## TiN(111) surface with a full O monolayer at bulk-continuation N sites, one in three O present as O-H, reaction OH* + aniline → NHPh* + H2O, 0.93 nm² periodic slab, gas held at 10 Pa
transition-state theory on r2SCAN+rVV10 results
remark: this method missed its lab check on sticking probabilities
log10 of the net rate per site in s⁻¹ at 150 °C, for this reaction in the absence of competing ones: -30.8
log10 of the net rate per site in s⁻¹ at 250 °C, for this reaction in the absence of competing ones: -25.1
log10 of the net rate per site in s⁻¹ at 350 °C, for this reaction in the absence of competing ones: -21.2
log10 of the net rate per site in s⁻¹ at 450 °C, for this reaction in the absence of competing ones: -18.4

## amorphous In-Zn oxide (In:Zn = 2:1), In atom (bonded to 6 O; 3.93 Å from the defect) at interstitial H (charge +1; as a hydroxyl; nearest metals Zn at 2.4 Å, Zn at 2.5 Å, In at 2.6 Å, In at 2.7 Å and In at 2.9 Å)
DFT-r2SCAN results
remark: not checked against measurements; a learned potential made the glass; without the cell's charged background, about 0.2 eV higher per unit of positive charge; with the core hole its sign may differ
initial-state In 1s core-level binding energy shift relative to the In average in the defect-free film: 0.11 eV
initial-state chemical shift of the In 1s XPS binding energy from the same atom's defect-free value: 0.02 eV

## R3m phase of InGaZnO₄ with tantalum impurities occupying 6.25% of the indium lattice sites (7.7×10²⁰ per cm³), ordered uncharged dopants in a crystal with separate gallium and zinc layers, r2SCAN-optimized lattice of the undoped material, spin-orbit effects ignored
TASK on r2SCAN geometries results
remark: not checked against measurements
Ω_cell × rms electron–dopant matrix element Mkk′ for k and k′ 0.60 Å⁻¹ apart at 1.09 eV from the band edge: 27 eV Å³

## amorphous In-Ga-Zn oxide (In:Ga:Zn = 5:1:3), In atom (bonded to 6 O; 3.48 Å from the defect) at an O vacancy holding one H (charge -1; as H on metal; the missing O was bonded to 1 Ga and 2 Zn; nearest metals In at 1.6 Å, In at 1.8 Å, Zn at 1.9 Å, Zn at 3.5 Å and In at 3.6 Å)
LAK on r2SCAN geometries results
remark: such values missed their lab check, which had only other elements; a learned potential made the glass; it may ionize in a larger cell; metals trap two of the electrons, and in HSE06 such forms are almost never as stable as charge +1
¹¹⁵In nuclear quadrupole coupling constant (C_Q): 259 MHz

## amorphous In-Ga-Zn oxide (In:Ga:Zn = 1:3:2), Ga atom (neighbours O at 1.78, 1.83, 1.88 and 2.04 Å; nearest metal Ga at 2.85 Å; 3.0 Å from the defect) at an O vacancy (charge +2; the missing O was bonded to 1 In and 2 Ga; nearest metals Ga at 2.2 Å, In at 2.6 Å, Ga at 3.0 Å, Zn at 3.4 Å and In at 3.5 Å)
DFT-r2SCAN results
remark: not checked against measurements; a learned potential made the glass; includes a lasting rearrangement of the glass; without the cell's charged background, about 0.2 eV higher per unit of positive charge; with the core hole its sign may differ
initial-state Ga 1s core-level binding energy shift relative to the Ga average in the defect-free film: 0.67 eV
initial-state chemical shift of the Ga 1s XPS binding energy from the same atom's defect-free value: 0.37 eV

## diffusion of the O vacancy along the (-101) twin boundary in monoclinic HfO2, charge +2
DFT-HSE06 results
remark: not checked against measurements; no finite-size charge correction
migration barrier along [010]: 1.67 eV
migration barrier along [1̄01̄]: 1.28 eV
lowest activation energy for migration along the boundary minus that in the bulk: 0.44 eV

## 4H-SiC(0001̄) with hydrogen surface termination, reaction SiH2Cl2(g) + H* → SiH2Cl* + HCl(g) (exchange with a surface group; the two bonds swap partners) at a surface C atom, cell area 0.98 nm²
transition-state theory on HSE06-D3(BJ)//r2SCAN+rVV10 results
remark: not checked against measurements
log10 of the number of barrier crossings per second per free site from the gas at 1 Torr and 1100 °C: -5.6
log10 of the number of barrier crossings per second per free site from the gas at 1 Torr and 1350 °C: -4.3
log10 of the number of barrier crossings per second per free site from the gas at 1 Torr and 1600 °C: -3.4
log10 of the first-order rate constant in s⁻¹ for barrier crossing from the adsorbed state at 1100 °C: 3.0

## gas-phase dissociative ionization e⁻ + RhMeF → RhF⁺ + CH3 + 2 e⁻
PBE0-D3(BJ)//ωB97X-D3(BJ) results
remark: not checked against measurements
0 K thermochemical limit for the reaction: 11.27 eV

## 1st intermediate of Si-Ge cleavage by aq. OH⁻ (SiH(OH)₂-GeH₃, cluster model for SiGe), 3 further explicit waters, etchant at 1 mol/L, associative path; at this point: adduct
B3LYP-D4/C-PCM results
Si–Ge distance to the leaving group: 2.426 Å

## amorphous InGaZnO4 (cooled at 3 K/ps), Zn atom (bonded to 4 O; to 5 O without the defect; 2.32 Å from the defect) at an O vacancy (charge 0; the missing O was bonded to 1 In, 1 Ga and 2 Zn; nearest metals Zn at 1.7 Å, Ga at 1.8 Å, Zn at 2.3 Å, In at 2.4 Å and Zn at 2.9 Å)
DFT-r2SCAN results
remark: not checked against measurements; a learned potential made the glass; with the core hole its sign may differ
initial-state Zn 1s core-level binding energy shift relative to the Zn average in the defect-free film: 0.27 eV
initial-state chemical shift of the Zn 1s XPS binding energy from the same atom's defect-free value: 0.32 eV

## W (space group Im3̄m), Zn on W's site at the coherent twin boundary on (112)
DFT-r2SCAN results
net atomic charge of Zn from Bader analysis, site nearest the fault plane: 0.00 e
d_min(Zn–X) at the site nearest the fault plane, X = any neighboring atom: 2.754 Å
Bader charge on Zn in the bulk-like region far from the fault: 0.01 e
shortest interatomic distance to Zn at a site far from the fault: 2.766 Å
ΔV_rel at a site remote from the fault plane: -1.7 Å3

## tetragonal rutile SnO₂, Cu diffusing interstitially, path: the lowest for long-range travel along one line, charge +2
DFT-r2SCAN results
remark: not checked against measurements
migration barrier Em: 0.32 eV
migration volume (positive if pressure raises the barrier): 0.8 Å3

## gas-phase reaction SiMeCl3 + NH3 → SiMeCl2(NH2) + HCl
transition-state theory on CCSD(T)//PBE0-D3(BJ) results
remark: not checked against measurements; the barrier from the reactants' complex may be much higher
lg(k′/s⁻¹) at 200 °C and 100 Pa coreactant partial pressure, pseudo-first-order: -4.5
lg(k′/s⁻¹) at 300 °C and 100 Pa coreactant partial pressure, pseudo-first-order: -3.3
lg(k′/s⁻¹) at 400 °C and 100 Pa coreactant partial pressure, pseudo-first-order: -2.4

## the aqueous oxidation of the Si-Si bond of SiH(OH)-Si on an edge of a ten-atom cage cut from silicon and capped with H, as on a (100) face (a cluster model of silicon) by H2O2, 3 further explicit waters, etchant at 1 mol/L, multistep oxidation
ωB97M-V/C-PCM//B3LYP-D4 results
remark: this method missed its lab check; the change with temperature is unreliable
log10 of the Eyring rate constant per bond (s⁻¹) at 80 °C and 1 M etchant: -1.3

## Si(001)-2×1 with all other surface sites capped by H, band of the antisymmetric Sn-H stretch of SnH3 bonded to Ge (2 modes per cell) at the reacting site after the step SnH4(g) → SnH3* + H* (at the two atoms of one dimer (bare Ge and bare Ge)), 2.4 nm² surface cell
DFT-PBEsol results
remark: the product may have lower forms
intensity-weighted band center in the harmonic approximation: 1870 1/cm

## hydroxylated α-cristobalite SiO₂(101) (4.9 single silanols/nm²), (dimethylamino)trimethylsilane adsorbed, surface cell area 1.63 nm²
r2SCAN+rVV10 results
adsorption-induced dipole moment per cell, positive if its positive end points away from the surface: 0.44 e Å
ZPVE contribution to the adsorption energy: 0.03 eV
ΔS_ads^harm at 250 °C, 1 bar: -190 J/(mol K)

## Gd-substituted AlN in the layered hexagonal phase, kept flat, with Gd at 33.3% cation-site occupancy, Al₃₂Gd₁₆N₄₈ SQS supercell, one configuration, coherent with wurtzite (0001) at +1% biaxial strain
DFT (LDA) results
remark: not checked against measurements
film energy relative to the wurtzite-type film: 302.6 meV per formula unit

## AlN, substitutional Ca impurity at the Al site (CaAl), charge state -1, free-carrier scattering neglected, defect concentration 1 × 10²⁰ cm⁻³, directionally averaged
r2SCAN + T-matrix and Boltzmann transport results
remark: this method missed its lab check on dopants that give free carriers; the defect's scattering is probably a little low
lattice thermal conductivity κL at 200 K: 244 W/mK
lattice thermal conductivity κL at 400 K: 124 W/mK
lattice thermal conductivity κL at 600 K: 85.8 W/mK

## beta-Si₃N₄ (0001) surface, 6.0 NH₂/nm² + 6.0 NH/nm², reaction N-H* + Ti(OiPr)4 → N-Ti(OiPr)3* + iPrOH (first ligand exchange), 1.50 nm² supercell
transition-state theory on HSE06-D3(BJ)//r2SCAN+rVV10 results
remark: r2SCAN+rVV10 missed its lab check on barriers; the products lie above the transition state
log₁₀ of the first-order rate constant for reaction from the adsorbed state, in s⁻¹, at 100 °C: 3.7
log₁₀ of the first-order rate constant for reaction from the adsorbed state, in s⁻¹, at 200 °C: 5.5
log₁₀ of the first-order rate constant for reaction from the adsorbed state, in s⁻¹, at 300 °C: 6.8
log₁₀ of the first-order rate constant for reaction from the adsorbed state, in s⁻¹, at 400 °C: 7.6

## C₁₈H₄₀Cl₂N₂Si₄ in solid form, molecular crystal, space group P21/c, Z = 2 in the primitive cell
PBE0-D4//rev-vdW-DF2 results
remark: the same calculation in rev-vdW-DF2 missed its lab check on differences between like compounds
sublimation energy excluding zero-point and thermal contributions: 115.7 kJ mol⁻¹
latent heat of sublimation at 298 K, estimated by subtracting 2RT from the static energy: 110.7 kJ mol⁻¹
DFT-D4 dispersion term in the electronic sublimation energy: 133.7 kJ mol⁻¹

## germanium–cadmium neutral-atom pair in isolation, best candidate found for the electronic ground state
scalar-relativistic r2SCAN results
E(HOMO) at a distance of 2.4 Å: -4.62 eV

## surface reaction Al(CH₃)₃F(ads) + MoF₄(ads) → Al(CH₃)₂F(ads) + Mo(CH₃)F₄(ads) on Mo(110)
harmonic transition-state theory on RPBE//rev-vdW-DF2 results
lg(kf/s⁻¹) at 200 °C, site-normalised, unit coverages: -3.2
lg(kf/s⁻¹) at 300 °C, site-normalised, unit coverages: -0.5
lg(kf/s⁻¹) at 400 °C, site-normalised, unit coverages: 1.4

## the gas-phase reaction HCl + cyclo[CH2SiH2CH2SiH2] → CH3SiH2CH2SiH2Cl, second reactant: a molecular model of a carbosilane ring of two Si; surface modeled: a low-k organosilicate
PBE0-D3(BJ)//ωB97X-D3(BJ) results
remark: not checked against measurements
ΔH_rxn at 298 K: -174.3 kJ mol⁻¹

## hydroxylated monoclinic ZrO₂(1̄11) with a bridging OH coverage of 4.5 per nm², in which 0.8 OH per nm² have been replaced by Cl, 1.33 nm² supercell
r2SCAN+rVV10 results
avg. Bader partial charge, added Cl on 1 Zr: -0.75 e
average Cl-Zr distance for added Cl with 1 bonded Zr neighbors: 2.606 Å